1. 4H-silicon carbide (P6_3mc), chromium-on-silicon substitution (CrSi), at the 2b Wyckoff position with 4 C nearest neighbours, average distance 1.89 Å: DD-RSH-CAM (remark: less sure for a partly filled d or f shell; a charge may not be stable; this method missed its lab check) (1−/2−) CTL above the VBM 3.11 eV, (1−/2−) CTL below the CBM 0.23 eV; vs measured: SiC (4H, P63mc): defect level below the conduction band = 0.18 eV (for Cr, double acceptor, (-/2-) charge transition, quasicubic site, 51Cr implanted, DLTS)
2. Pt_ad on free-standing ML 2H-MoS2: r2SCAN+rVV10 with spin–orbit coupling (remark: such values missed their lab check) (1+/0) CTL above the VBM -0.16 eV, (1+/0) CTL below the CBM 1.89 eV, charge-state transition energy E(+1/0) on the absolute vacuum scale -6.28 eV, (0/1−) CTL above the VBM 2.08 eV, (0/1−) CTL below the CBM -0.35 eV, charge-state transition energy E(0/-1) on the absolute vacuum scale -4.05 eV
3. anatase titania (I4_1/amd), germanium-on-titanium substitution (GeTi): HSE (remark: the carriers may be the host's own; a charge may not be stable; the host's gap is unsure) (2+/0) CTL above the VBM 0.78 eV, (2+/0) CTL below the CBM 2.90 eV
4. nitrogen incorporated in place of oxygen in an amorphous Ga-Zn-O network (Ga-to-Zn ratio of 2 to 1), 3-fold O site, pre-defect distances 1.82/1.84 Å to Ga and 1.95 Å to Zn: HSE (remark: a learned potential made the glass; not checked against measurements, and a related check on crystals missed; one site in one model) (1+/1−) CTL above the VBM 1.99 eV